| Crystal | Symmetry | Theory | Result | lab value |
|---|---|---|---|---|
| SnGe3O8 | Immm | HSE06 | calculated band gap 3.28 eV | - |
| LaPd6Pt6 | Immm | r2SCAN | principal EFG component Vzz at the La site 1.51 ×10²¹ V/m²; electric field gradient asymmetry η at the lanthanum nucleus 0.14; magnitude of the La quadrupole coupling constant 7.51 MHz; max. NQR freq. (La) 1.61 MHz | - |
| Sr2In7Si | P-4m2 | r2SCAN | lightness in the CIE L*a*b* color space 81; redness (a*) 1; CIELAB b* -7; C* (CIELAB color) 7 | - |
| Pd3Au4Bi | Immm | r2SCAN | lightness in the CIE L*a*b* color space 80; redness (a*) 0.00; CIELAB b* 3; C* (CIELAB color) 3 | - |
| YBiHgO4 | C2/m | r2SCAN | energy above the convex hull 39 meV atom⁻¹; cohesive energy per atom 4.54 eV/atom; calculated density 8.48 g/cc; SOC-corrected formation energy -1.869 eV/atom | - |
| CaLa | P-3m1 | r2SCAN | ħω_p 2.38 eV; vF,rms 3.21 ×10⁵ m/s; ρ0λ product 30.1 ×10⁻¹⁶ Ω m²; minimum plasma energy ħω_p 2.15 eV; highest plasma frequency ωp in any direction 2.77 eV; ρλ along the most favorable axis 22.1 ×10⁻¹⁶ Ω m² | - |
| LiAmF4 | I4_1/a | r2SCAN | volume per atom 13.1 Å3/atom | - |
| KIr(HF2)F4 | P1 | HSE06 | calculated band gap 2.47 eV | - |
| Ce6WO12 | R-3 | r2SCAN+U | saturation magnetic polarisation Js 0.24 T; spin polarisation P(EF) 100 % | - |
| Pd6Cu2B | Fm-3m | r2SCAN | 11 component of the elastic stiffness tensor in Voigt notation 217 GPa; 12 component of the elastic stiffness tensor in Voigt notation 147 GPa; 44 component of the elastic stiffness tensor in Voigt notation 51.9 GPa | - |
| Pt | P6_3/mmc | r2SCAN | calculated density 21.1 g/cc | Pt (cubic, Fm-3m): density 21450 kg/m³, or 21.45 g/cm³ (293 K) |
| Y6MgAg5 | Immm | r2SCAN | lightness in the CIE L*a*b* color space 73; redness (a*) 2; CIELAB b* 8; C* (CIELAB color) 8 | - |